With optB88-vdW//rev-vdW-DF2, we obtain for the reaction CH3C(CH)O* → CH3C(C)O* + H* on Co(0001) (remark: not checked against measurements) an energy of reaction with all species adsorbed separately of 0.15 eV. With rev-vdW-DF2, we obtain for an adlayer of Cp on N-terminated ε-TaN(10-11) (simulation cell of 1.96 nm² in the surface plane) (remark: not checked against measurements; a forced packing, past saturation) a mean energy of formation per adsorbate from CH4(g) and H2(g) at 4.1 per nm² of 4.61 eV. With RPBE on r²SCAN+rVV10 geometries, we obtain for one Sb atom on free-standing pristine monolayer 1T-HfS2 (remark: not checked against measurements; may not be converged) a through-sheet diffusion barrier from where the atom lands of 3.25 eV. With DFT-r2SCAN, we obtain for the 60 In atoms in indium zinc oxide (amorphous, 5 In per 1 Zn) (pristine, quenched model 1) (remark: such values missed their lab check, which had only other elements; a learned potential made the glass) a ¹¹⁵In C_Q magnitude averaged over all sites of 210 MHz, a site-averaged magnitude of the ¹¹⁵In NMR quadrupolar coupling C_Q (3 sites with 4 O in the first coordination shell) of 211 MHz, a site-averaged magnitude of the ¹¹⁵In NMR quadrupolar coupling C_Q (19 sites with 5 O in the first coordination shell) of 228 MHz and a site-averaged magnitude of the ¹¹⁵In NMR quadrupolar coupling C_Q (38 sites with 6 O in the first coordination shell) of 202 MHz. With ωB97M-V//ωB97X-D3(BJ), we obtain for the gas-phase dissociation WCpH → WH + Cp (remark: not checked against measurements) a bond cleavage energy at 0 K of 4.13 eV. With rev-vdW-DF2//r²SCAN+rVV10, we obtain for the reaction Hf* + F* + Hacnac(g) → Hf(acnac)* + HF(g) (acnac = 4-iminopent-2-en-2-olate) at a top Hf atom (originally bonded to 6 F) on HfF4(100) surface (lateral cell area of 1.52 nm²) (remark: not checked against measurements) a ΔE of ligand uptake of -0.94 eV. Calculations on a Ga atom (bonded to 4 O at 1.80 to 1.89 Å) in amorphous In-Ga-Zn oxide (In:Ga:Zn = 1:1:2) (defect-free, quenched sample 5) with HSE06 on r²SCAN geometries (remark: such values missed their lab check; a learned potential made the glass; the sign means little, as η is near 1) yield a NQCC C_Q for Ga-71 of -15.5 MHz. Calculations on the reaction Hf(NMe2)4 → C8H23HfN4* + H* (by C-H scission; Hf(NMe2)4 = tetrakis(dimethylamido)hafnium) at a full inhibitor layer of butanethiol (bound by BuSH → C4H9* + S* + ½ H2; 2.7 per nm²), less one molecule per cell, on pristine W(110) (lateral cell area: 1.48 nm²) with r²SCAN+rVV10 (remark: an unconfirmed saddle) yield a Bader partial charge on the reacting W atom in the transition-state structure of 0.26 e, a Bader partial charge on the reacting C atom in the transition-state structure of 0.26 e and a Bader partial charge on the reacting H atom in the transition-state structure of -0.22 e.